* W on Zn's site with added H near the interface of amorphous HfO2 on amorphous InGaZn4O7, 2.7 Å into the amorphous InGaZn4O7 from interface 1: HSE06 (remark: one site in one model; this method missed its lab check) A_iso(183W) of the atom with the highest spin population, q = +2 -100.3 MHz
* H interstitial near the amorphous Al2O3/monolayer WSe2 interface, ML WSe2, d = 0.4 Å from interface 2, coordinated by 1 O for q = +1 and by 2 Al for q = -1: HSE06+D3(BJ) (remark: one site in one model; this method missed its lab check) A_iso(183W) of the atom with the highest spin population, q = 0 30.6 MHz